Computed values

Ir(111), with a quarter layer of O in fcc hollows (2×2), surface Ir atom (bonded to O and 9 Ir, and to Zr of the adsorbate; 1.3 Å below the adsorbate-free surface's top heavy atom) beside intact adsorbed Zr(NMe2)4, coverage 0.98 per nm²
functional: r2SCAN ΔSCF on r2SCAN+rVV10 geometries
remark: its lab check passed, but had no case like this
core-level Ir 4f7/2 binding energy (from the Fermi level, calibrated to one measured line): 60.72 eV
core-level Ir 4f7/2 binding-energy shift (relative to the substrate's own line): -0.09 eV
initial-state part of the Ir 4f7/2 shift (relative to the substrate's own line): -0.24 eV
final-state (screening) part of the Ir 4f7/2 shift (relative to the substrate's own line): 0.15 eV